Ca₂GeAs₂ [#36]
functional: r²SCAN
cell volume per atom: 24 Å^3/atom